Simulation summary

r²SCAN predicts that CaZnSbF [#129] has an elastic stiffness C11 of 124 GPa, an elastic stiffness C12 of 18.9 GPa, an elastic stiffness C13 of 36.3 GPa, an elastic stiffness C33 of 78.8 GPa, an elastic stiffness C44 of 14.9 GPa and an elastic stiffness C66 of 11.3 GPa.
r²SCAN predicts that AgMnS₂ [#12] (remark: elastically unstable) has an elastic stiffness C44 of -5.6 GPa, an elastic stiffness C55 of 12.9 GPa, an elastic stiffness C66 of 1.2 GPa, an elastic stiffness C15 of 9.7 GPa, an elastic stiffness C25 of 6.4 GPa and an elastic stiffness C35 of 43.3 GPa.
r2SCAN+rVV10 gives RuSn₆Bi₂ [#189] an elastic stiffness C11 of 78.1 GPa, an elastic stiffness C12 of 60.2 GPa, an elastic stiffness C13 of 47.6 GPa, an elastic stiffness C33 of 79.5 GPa and an elastic stiffness C44 of 18.0 GPa.
r²SCAN predicts that Zr₃NiIr₂ZnIn₂ [#38] has an elastic stiffness C44 of 65.6 GPa, an elastic stiffness C55 of 91.4 GPa and an elastic stiffness C66 of 82.2 GPa.
r²SCAN predicts that ordered Cd₀.₈Zn₀.₂O [#79] has an elastic stiffness C11 of 228 GPa, an elastic stiffness C12 of 122 GPa, an elastic stiffness C13 of 113 GPa, an elastic stiffness C33 of 173 GPa, an elastic stiffness C44 of 55.9 GPa and an elastic stiffness C66 of 59.2 GPa.
r²SCAN gives LaGdO2 [R-3m] an elastic stiffness C11 of 248 GPa, an elastic stiffness C12 of 72.3 GPa, an elastic stiffness C13 of 79.6 GPa, an elastic stiffness C33 of 170 GPa, an elastic stiffness C44 of 90.2 GPa and an elastic stiffness C14 of 12.4 GPa.
r²SCAN gives MnThSe3 [Cmcm] an elastic stiffness C44 of 33.2 GPa, an elastic stiffness C55 of 38.3 GPa and an elastic stiffness C66 of 29.7 GPa.
r²SCAN predicts that ordered Zr₃In₀.₂₅Al₀.₇₅ [#123] has an elastic stiffness C11 of 151 GPa, an elastic stiffness C12 of 77.0 GPa, an elastic stiffness C13 of 76.9 GPa, an elastic stiffness C33 of 150 GPa, an elastic stiffness C44 of 77.4 GPa and an elastic stiffness C66 of 78.6 GPa.